Calculated properties

SiC (F4̄3m), Nb dopant on the Si sublattice at the C-core Lomer dislocation (pure edge), Burgers vector 1/2⟨110⟩, line along ⟨110⟩, glide plane (001), core structure: 5/7 ring, one defect per 12.3 Å of line
functional: r2SCAN
remark: the crystal between the cell's cores is strongly sheared
nearest-neighbor distance of Nb in bulk, q = +1: 2.02 angstrom
Löwdin atomic charge on Nb in the bulk (q = +1): 1.21 e